Y6Al2BC [Fm-3m], (3 3 1) face / r2SCAN meta-GGA / work function φ 3.0 eV